1. Ti<sub>2</sub>SrAs<sub>2</sub>O in P4/mmm, No. 123: DFT-r2SCAN bulk modulus B<sub>0</sub> 79 GPa
2. CeOs4B4 in P42/n: DFT-r2SCAN total magnetic moment per atom 0.00 μB/atom
3. AgAuSe (silver gold selenide) in Cmcm, No. 63: DFT-HSE06 calculated bandgap 1.15 eV
4. Cr2RuN in R3m: DFT-r2SCAN total magnetic moment per atom 0.00 μB/atom
5. Cs2SrCd2O4 in C2/m: DFT-r2SCAN electron density-of-states effective mass 0.43 m₀, effective conduction band density of states (300 K) 7.1e+18 cm^-3, gap to the next-higher conduction band 1.93 eV, effective hole mass 3.0 m₀, hole DOS effective mass 6.0 m₀, valence-band effective DOS at 300 K 3.6e+20 cm^-3
6. La<sub>3</sub>Cu<sub>4</sub>Ge<sub>2</sub> (lanthanum copper germanide) in C2/m, No. 12: DFT-r2SCAN volume per atom 21.7 Å^3/atom
7. Th2Pd in I4/mcm: DFT-r2SCAN 6d-projected electron count per Th site in the occupied bands 2.9, occupied Th 6d band center relative to the Fermi level -1.65 eV, 5f-projected electron count per Th site in the occupied bands 0.4, occupied Th 5f band center relative to the Fermi level -1.39 eV, 4d-projected electron count per Pd site in the occupied bands 9.1, occupied Pd 4d band center relative to the Fermi level -3.75 eV
8. BaCaCdBr<sub>6</sub> (barium calcium cadmium bromide) in P-31c, No. 163: r2SCAN+rVV10 shifted to the HSE06 gap refractive index in the long-wavelength limit 1.81, electronic contribution to the dielectric constant 3.26, n(589 nm) 1.84, long-wavelength birefringence 0.010, birefringence at a wavelength of 589 nm 0.011, Abbe value 30
9. BaY2S4 in Pnma: r2SCAN+rVV10 electron effective mass m<sub>e</sub>* along the b direction 0.32 m₀, electron effective mass along [001] 0.65 m₀, electron mass parallel to the a-axis 1.1 m₀
10. Sc<sub>3</sub>CoIr<sub>2</sub> intermetallic in Cmmm, No. 65: DFT-r2SCAN EFG tensor eigenvalue V<sub>zz</sub> for Co 0.26 ×10²¹ V/m², quadrupole asymmetry parameter for cobalt 0.07, Co quadrupolar coupling constant C<sub>Q</sub> (absolute value) 2.59 MHz, highest Co NQR frequency 0.555 MHz
11. C5H4Br13Cu5N in P-1: r2SCAN+rVV10 2p-projected electron count per C site in the occupied bands 2.5, band center ε_2p − E<sub>VBM</sub> of occupied C states -6.05 eV, 4p-projected electron count per Br site in the occupied bands 5.4, band center ε_4p − E<sub>VBM</sub> of occupied Br states -2.54 eV
12. Rb<sub>2</sub>KCmF<sub>6</sub> in P2<sub>1</sub>/c, No. 14: DFT-r2SCAN average Bader volume of Rb 27.3 Å³, average Bader volume of K 19.5 Å³, mean atomic basin volume of curium from Bader analysis 17.9 Å³, average Bader volume of F 18.9 Å³
13. HfCoAs (hafnium cobalt arsenide) in Pnma, No. 62: DFT-r2SCAN mean net atomic charge of Hf from Bader analysis 1.58 e, mean net atomic charge of Co from Bader analysis -0.34 e, mean net atomic charge of As from Bader analysis -1.24 e
14. Na<sub>2</sub>MnCl<sub>6</sub> (sodium manganese chloride) in R-3, No. 148: r2SCAN+U+rVV10 shifted to the HSE06 gap refractive index at 589 nm (E ⊥ c) 2.41, RI at 589 nm (along c) 2.50
15. LaAuGe (lanthanum gold germanide) in P6<sub>3</sub>mc, No. 186: DFT-r2SCAN unscreened Drude plasma energy 1.54 eV, smallest eigenvalue of the unscreened plasma frequency tensor 0.95 eV, position of the lowest plasmon resonance 12.88 eV, −ε<sub>1</sub>/ε<sub>2</sub> at 633 nm 0.04, percentage of solar radiation absorbed by an opaque slab 47 %, visible light transmittance of a 10 nm film 30 %
16. CsCl-type FeV: DFT-r2SCAN electronic density of states at the Fermi level N(E<sub>F</sub>) 0.81 per eV per atom